Calculated properties

Formula  Symmetry  Case  Theory  Remark  Result
MgScPd6  P4/mmm, No. 123  neutral vacant Pd site (Va(Pd)) (next to 8 Pd and 4 Sc), supercell size: 32 atoms  DFT-PBEsol  -  density of states within about 0.4 eV of the Fermi level 0.781 states/eV per atom
CuZnOS  P3m1  (11-20) surface, 10.0 Å film  vdW-DF2  -  calculated band gap 0.00 eV
Rb2PdCl4F2  C2/m, No. 12  -  DFT-HSE06  -  calculated widest gap near the Fermi level 2.653 eV; calculated gap between filled and empty levels 2.653 eV
SnTe2  P-3m1, No. 164  -  optB86b-vdW  -  volume 31.1 Å³/atom
La4AuAg2In  R-3m  Tl substituting for In, 1 in 4  DFT-r2SCAN  -  density of states within about 0.4 eV of the Fermi level 0.868 states/eV per atom
TiPtAuCu  I-4m2, No. 119  (100) facet, film thickness 11.7 Å  MGGAC  doubtful  density of states within about 0.2 eV of the Fermi level 0.720 states/eV per atom
Bi3SbGa2Te9  Cm, No. 8  -  DFT-r2SCAN  -  hole mass (harmonic mean over directions) 0.381 m_e
Mn2IrN  P-6m2  (11-20) surface, 4.0 Å film  DFT-r2SCAN  doubtful: the cells may be in different spin or electronic states, so their differences needn't come from the stated change  work function 4.20 eV
Ti6C2NO3  C2/m, No. 12  neutral vacant Ti site (Va(Ti)) (site 2 of 2), supercell size: 36 atoms  DFT (LDA)  -  density of states within about 0.4 eV of the Fermi level 0.393 states/eV per atom
Ti4C3Bi  R-3m, No. 166  (11-20) facet, film thickness 4.7 Å  DFT-r2SCAN  -  work function 3.89 eV
TiMn2Pt3  Cmmm, No. 65  -  DFT (LDA)  not the ground state; doubtful: it includes the strain energy of another functional's geometry  formation energy -0.46 eV/atom
Zr4PdAu  P4/mmm, No. 123  neutral Au antisite on the Zr site (Au(Zr)) (14-fold site), supercell size: 24 atoms, reference: pure elements  PET-MAD-S 1.6 (machine-learned potential)  -  formation energy 0.18 eV